DFT results

Q: What does HSE06 give for AgGaO2 (silver gallium oxide) [I-42d] (-1.2% [110] uniaxial strain)?
A: The length of lattice vector a is 5.081 Å, the cell parameter along the c axis is 8.477 Å, the crystal density is 6.362 g/cm^3, the mean distance to the closest neighbouring atom is 1.978 Å, the minimum distance from Ga to its nearest neighbors is 1.844 Å and the longest Ga bond length in the first coordination shell is 1.845 Å.

Task: estimate the PBEsol result for the Sr-Zr-Cu-Zn compound SrZrCu2Zn2 [P-3m1].
Answer: bulk modulus K 67 GPa

Task: estimate the LDA result for Ga3AlPAs3 [Pmm2] ((001) biaxial strain, ε = +0.5%).
Answer: calculated energy gap 1.0 eV

Task: estimate the r²SCAN result for the Y-Pd compound YPd [Cmcm] (+2.4% [010] uniaxial strain, lateral dimensions fixed).
Answer: mean distance to the closest neighbouring atom 2.954 Å, minimum distance from Pd to its nearest neighbors 2.924 Å and longest Pd bond length in the first coordination shell 3.016 Å

Task: estimate the LMBJ result for wurtzite CdSe ((10-10) biaxial strain, ε = -1%).
Answer: calculated min. direct gap 1.988 eV
As measured, unstrained CdSe (P63mc) has a band gap of 1.7 eV (300 K).

Task: estimate the HSE06+D3(BJ) result for paraguanajuatite (Bi2Se3) (-3% [0001] uniaxial strain).
Answer: calculated energy gap 0.4 eV
Experimentally, unstrained Bi2Se3 (tetradymite type, R-3m) has a band gap of 0.28 eV.

Q: What does PBEsol give for the La-Zn-Ga compound LaZnGa3 [I-4m2]?
A: The ΔE_f is -0.5 eV per atom.

Q: What does PET-OMAD-S (machine-learned potential) give for In2GaN3 (indium gallium nitride) [P3m1]?
A: The ΔE_f is -0.1 eV per atom.

Q: What does PBEsol+D3(BJ) give for In3Al4P7 (indium aluminum phosphide) [R3m] (+2.4% [1-100] uniaxial strain)?
A: The calculated energy gap is 1.0 eV.

Task: estimate the r²SCAN result for the W-Cu-Al compound WCuAl [Imma].
Answer: calculated energy gap 0.0 eV

Q: What does HSE06 give for SrSn5Te6 (strontium tin telluride) [C2/m]?
A: The m_e* is 0.14 m_e.

Task: estimate the PBEsol result for FrK3Cl4 (francium potassium chloride) [Cmmm].
Answer: calculated energy gap 4.6 eV